Computed values

a-In-Ga-O (cation ratio In:Ga = 2:1), O atom (bonded to 1 In and 2 Ga; 2.96 Å from the defect) at interstitial H (charge +1; as a hydroxyl; nearest metals Ga at 2.4 Å, In at 2.6 Å, Ga at 2.7 Å, In at 2.7 Å and Ga at 2.8 Å)
functional: HSE06 on r²SCAN geometries
remark: such values missed their lab check; a learned potential made the glass
quadrupole coupling C_Q of ¹⁷O: 5.30 MHz

amorphous InGaZnO_x (In/Ga/Zn molar ratio 2/3/1), O atom (bonded to 3 Ga; 2.92 Å from the defect) at an O vacancy (charge 0; the missing O was bonded to 2 In and 1 Ga; nearest metals Ga at 1.5 Å, In at 2.4 Å, In at 2.5 Å, Zn at 2.9 Å and Ga at 2.9 Å)
functional: LAK on r²SCAN geometries
remark: such values missed their lab check; a learned potential made the glass
quadrupole coupling C_Q of ¹⁷O: 4.92 MHz

a-In-Zn-O (cation ratio In:Zn = 1:3), O atom (bonded to 2 In and 2 Zn; 3.67 Å from the defect) at interstitial H (charge +1; as a hydroxyl; nearest metals Zn at 2.4 Å, Zn at 2.5 Å, In at 2.6 Å, In at 2.7 Å and In at 2.7 Å)
functional: LAK on r²SCAN geometries
remark: such values missed their lab check; a learned potential made the glass
quadrupole coupling C_Q of ¹⁷O: -2.67 MHz

amorphous In-Ga oxide (In:Ga = 1:5), O atom (bonded to 3 Ga; 2.60 Å from the defect) at an O vacancy holding one H (charge -1; as H on metal; the missing O was bonded to 3 Ga; nearest metals Ga at 1.4 Å, Ga at 1.9 Å, Ga at 2.0 Å, Ga at 3.2 Å and Ga at 3.5 Å)
functional: HSE06 on r²SCAN geometries
remark: such values missed their lab check; a learned potential made the glass; metals trap two of the electrons, and in HSE06 such forms are almost never as stable as charge +1
quadrupole coupling C_Q of ¹⁷O: 4.17 MHz

a-In-Zn-O (cation ratio In:Zn = 2:1), O atom (bonded to 3 In and 1 Zn; 3.92 Å from the defect) at an O vacancy holding two H (charge 0; as two H on metals; the missing O was bonded to 4 In; nearest metals In at 2.1 Å, In at 2.3 Å, In at 2.4 Å, In at 2.8 Å and Zn at 3.7 Å)
functional: r2SCAN meta-GGA
remark: such values missed their lab check; a learned potential made the glass; the sign means little, as η is near 1
quadrupole coupling C_Q of ¹⁷O: -3.18 MHz
field-gradient asymmetry η: 1

amorphous InGaZnO4 of low density (5.53 g/cm³), O atom (bonded to 1 In, 1 Ga and 1 Zn; 2.99 Å from the defect) at an O vacancy with one H 2.7 Å away (charge -1; as H on metal; the missing O was bonded to 1 Ga and 2 Zn; the metals nearest to the vacant site are Ga at 1.4 Å, Zn at 1.8 Å, Ga at 2.9 Å, Zn at 3.4 Å and Ga at 3.7 Å)
functional: r2SCAN meta-GGA
remark: such values missed their lab check; a learned potential made the glass; metals trap two of the electrons, and in HSE06 such forms are almost never as stable as charge +1
quadrupole coupling C_Q of ¹⁷O: 4.57 MHz
field-gradient asymmetry η: 0.10

amorphous InGaZnO_x (In/Ga/Zn molar ratio 3/1/1), O atom (bonded to 3 In and 1 Ga at 2.01 to 2.19 Å), no defects, quench #5
functional: r2SCAN meta-GGA
remark: such values missed their lab check; a learned potential made the glass
quadrupole coupling C_Q of ¹⁷O: -1.17 MHz
field-gradient asymmetry η: 0.20

amorphous InGaZnO_x (In/Ga/Zn molar ratio 1/1/4), O atom (bonded to 1 Ga and 2 Zn at 1.83 to 1.96 Å) (the lower in coupling of 2 such), no defects, quench #5
functional: HSE06 on r²SCAN geometries
remark: such values missed their lab check; a learned potential made the glass
quadrupole coupling C_Q of ¹⁷O: 4.92 MHz